We ran transition-state theory on r2SCAN+rVV10 on the reaction O-Cu(dmap)* + H2 → O-CuH* + Hdmap (co-reactant's ligand exchange; following O-H* + Cu(dmap)2 → O-Cu(dmap)* + Hdmap; the grafted Cu is bonded to one O and one OH of the surface; dmap = 1-dimethylamino-2-propoxo) on low-cristobalite SiO₂(101) with 4.9 single silanol groups per square nanometre (periodic surface cell, 1.63 nm²) (remark: this method missed its lab check on barriers; the products lie above the transition state; the reference surface relaxed to a lower form) and found that its log10 of the reaction rate per free site in s⁻¹ from the gas at 1 Torr and 100 °C is -11.5, its log10 of the reaction rate per free site in s⁻¹ from the gas at 1 Torr and 200 °C is -8.2, its log10 of the reaction rate per free site in s⁻¹ from the gas at 1 Torr and 300 °C is -6.0 and its log10 of the reaction rate per free site in s⁻¹ from the gas at 1 Torr and 400 °C is -4.5.
We ran transition-state theory on HSE06-D3(BJ)//r2SCAN+rVV10 with a ωB97M-V cluster correction on the etch step (*Ge)GeHCl2 + H2O(g) → *GeH + GeHCl2(OH)(g) (H2O breaking the last Ge-Ge back bond) on Ge(111), with one H on each top Ge atom (1.25 nm² cell) (remark: r2SCAN+rVV10 missed its lab check on barriers) and found that its log10 of the reaction rate per free site in s⁻¹ from the gas phase at 1 Torr and 25 °C is -28.7, its log10 of the reaction rate per free site in s⁻¹ from the gas phase at 1 Torr and 250 °C is -15.6, its log10 of the reaction rate per free site in s⁻¹ from the gas phase at 1 Torr and 600 °C is -8.4, its decadic logarithm of the barrier-crossing rate constant in s⁻¹ from the adsorbed state at 25 °C is -23.2 and its decadic logarithm of the barrier-crossing rate constant in s⁻¹ from the adsorbed state at 250 °C is -8.8.
When the reaction C2H2(g) → C2H2* (addition to dangling bonds; one C atom bonds to each site) at two top atoms that face each other across a trough (bare Si and bare Si) on otherwise H-covered Si(110) (1.25 nm² cell) is calculated with transition-state theory on rev-vdW-DF2//r2SCAN+rVV10 (remark: r2SCAN+rVV10 missed its lab check on barriers), the log10 of the reaction rate per free site in s⁻¹ from the gas at 1 Torr and 400 °C is 4.7, the log10 of the reaction rate per free site in s⁻¹ from the gas at 1 Torr and 600 °C is 4.7, the log10 of the reaction rate per free site in s⁻¹ from the gas at 1 Torr and 800 °C is 4.7 and the log10 of the reaction rate per free site in s⁻¹ from the gas at 1 Torr and 1000 °C is 4.7.